{"formula": "triclinic ordered Si₀.₅Ge₀.₅O₂", "sg": "#1", "case": "under an applied pressure of 2 GPa", "xc": "rigid-ion Morse (force field)", "frequency of the lowest Γ-point optical mode (negative values denote imaginary frequencies) [cm-1]": 73.34}
{"formula": "trigonal ordered In₀.₅Ga₀.₅Se", "sg": "#156", "case": "under an applied pressure of 1.5 GPa", "xc": "HSE06+D3", "calculated min. direct gap [eV]": 1.269}